Compound & Space group & System & Functional & Remark & Formation energy for E$_{F}$ in the middle of the band gap [eV] \\
\hline
SrY2O4 & Cmcm & interstitial Sr, in the growth that favours it most & r2SCAN with HSE06 band edges & further charges may be stable & 1.82 \\
tetragonal Ge1 O8 Zr3 & I$\bar{4}$2m & Cl incorporated on the O sublattice (ClO), 8i, frac. coords. 0.21 0.21 0.41, growth conditions minimizing the defect's E$_{form}$ & r2SCAN with HSE06 band edges & further charges may be stable & 1.93 \\
triclinic F1 La3 Mo4 O16 & P$\bar{1}$ & Mo-on-La antisite defect (MoLa), 2i, frac. coords. 0.28 0.66 0.11, growth conditions minimizing the defect's E$_{form}$ & r2SCAN with HSE06 band edges & - & 2.06 \\
cubic O8 Sr6 Zr1 & Fm$\bar{3}$m & N incorporated on the O sublattice (NO), at (0.21, 0, 0), Wyckoff 24e, for the growth condition that minimizes the defect's E$_{f}$ & r2SCAN with HSE06 band edges & further charges may be stable & 1.76 \\
monoclinic Ca(SCN)$_{2}$ (calcium thiocyanate) & C2/c & native Ca interstitial (Ca$_\text{i}$), equilibrated with the crystal's decomposition phases & r2SCAN with HSE06 band edges & further charges may be stable & 3.92 \\
zinc blende cadmium telluride & - & Cu incorporated on the Cd sublattice (CuCd), at the defect's most favorable μ limit & r2SCAN+rVV10 with HSE06 band edges & further charges may be stable & 0.30 \\
Sr9Cu2Zn4O14 & C2/m & Cu on Zn's site, site 4i at 0.4 0 0.46, in the growth that favours it most & r2SCAN with HSE06 band edges & further charges may be stable & 0.72 \\
B3 beryllium selenide & - & native Se interstitial (Se$_\text{i}$), at the defect's most favorable μ limit & r2SCAN with HSE06 band edges & - & 4.08 \\
monoclinic Al2 Te5 & C2/m & N incorporated on the Te sublattice (NTe), 4i, frac. coords. 0.18 0 0.61, growth conditions minimizing the defect's E$_{form}$ & r2SCAN+rVV10 with HSE06 band edges & - & 1.75 \\
ε-silver vanadium oxide & - & vacancy on the O sublattice (v$_\text{O}$), Wyckoff position 4i (0.18, 0, 0.02), chemical potentials set by the decomposition products & r2SCAN with HSE06 band edges & further charges may be stable & 0.39 \\
trigonal Ba5 O15 Ta4 & P$\bar{3}$m1 & vacancy on the Ba sublattice (VBa), Wyckoff site 1a, (x, y, z) = (0, 0, 0), atomic chemical potentials minimizing the defect formation energy & r2SCAN with HSE06 band edges & - & 0.85 \\
ZnInAsTe & R3m & N on Te's site, in the growth that favours it most & r2SCAN+rVV10 with HSE06 band edges & - & 2.06 \\
LaGaTe2 & P21/m & O on Te's site, site 2e at 0.7 0.25 0.42, in the growth that favours it most & r2SCAN+rVV10 with HSE06 band edges & further charges may be stable & 2.06 \\
orthorhombic ZnSO$_{4}$ (zinc sulphate) & Pnma & vacancy on the O sublattice (VO), position 8d, fractional coordinates 0.12, 0.07, 0.33, growth limit with the lowest E$_{form}$ for this defect & r2SCAN with HSE06 band edges & further charges may be stable; By its imaginary polar vibration the perfect crystal would distort at 0 K, and these numbers are for the undistorted form & 0.85 \\
cubic Ba4 Na1 O12 Sb3 & Im$\bar{3}$m & vacancy on the Ba sublattice (VBa), at the defect's most favorable μ limit & r2SCAN with HSE06 band edges & - & 2.88 \\
orthorhombic Cu2 K1 Nb1 Se4 & Ama2 & Cu-on-K antisite defect (CuK), at the defect's most favorable μ limit & r2SCAN+rVV10 with HSE06 band edges & - & 1.13 \\